Simulation summary

AlPd2Tm6 [Immm, #71] by r2SCAN, from the optical spectrum => ħω_p (Drude) 1.84 eV
Sb4PSe7 [P-3m1] by rev-vdW-DF2 => mean atomic volume 25.8 Å³/atom
Tc2MoTi [Fm-3m, #225] by G0W0 from r2SCAN => G0W0 electron lifetime at 2 eV 13.2 fs, inelastic mean free path of electrons at 2 eV from one-shot GW 4.2 nm, inelastic mean free path of electrons at 5 eV from one-shot GW 1.4 nm, quasihole lifetime at 2 eV from one-shot GW 14.2 fs, inelastic mean free path (IMFP) of 2 eV holes from G₀W₀ 5.8 nm
Nb2ZrO7 [Pa-3, #205] by hybrid DFT (HSE06) => calculated minimum direct band gap 5.20 eV, volumetric mass density 3.29 g/cm³, energy above the convex hull of competing phases 39 meV per atom
TaCu2CsSe4 [Ama2, #40], temperature: 300 by Boltzmann equation in r2SCAN => orientationally averaged κ_lat at 300 K from r2SCAN 0.674 W/(m K), minimum over directions of the lattice thermal conductivity κ_l at 300 K from r2SCAN Boltzmann transport 0.25 W/(m K), r2SCAN Boltzmann-transport lattice thermal conductivity anisotropy (highest/lowest direction) at 300 K 4.61, r2SCAN Boltzmann-equation mean phonon linewidth relative to frequency at 300 K 2.62 %, coherence fraction κ_C/(κ_P + κ_C) at 300 K from r2SCAN BTE calculations 10.20 %
Sc3BiTe2 [Immm, #71] by DFT (r2SCAN) => volumetric mass density 6.37 g/cm³, energy above the convex hull of competing phases 53 meV per atom, cohesion energy 4.29 eV atom⁻¹, N(E_F) 0.64 per eV per atom
ScPO4 (scandium(III) phosphate) [Cmcm, #63] by r2SCAN+U => net magnetization 0.00 μB/atom
W2Ho2C3 [C2/m, #12], (10-1) surface plane by DFT (r2SCAN) => surface formation energy 2.40 J m⁻²
CaCeAs2O8 [I-4m2, #119] by r2SCAN+rVV10 => calculated band gap E_g 1.98 eV
Ta2Be3Zn [R-3m], (0001) surface by r2SCAN+rVV10 => surface formation energy 2.79 J m⁻²
Ba2Ir3O8 [C2/m], (100) surface by DFT (r2SCAN) => ionization potential (IP) 1.64 eV
InCu2BSe4 [I-4, #82] by strained cells' levels (r2SCAN, without spin-orbit coupling) => deformation potential E_def of the valence band 1.6 eV